DFT results

We ran DD-PBE0 on HSE06 geometries on interstitial arsenic in cubic gallium monoarsenide (charge 0, spin 1/2, about Cs symmetry, nucleus: As with 4 Ga at 2.44 to 2.48 Å, 3.24 Å from the atom with the most spin, mean of 2 alike) and found that its quadrupole coupling constant e²qQ/h of ⁷⁵As is 11.2 MHz and its spin density integrated over the atom's Voronoi cell is 0.034 electrons.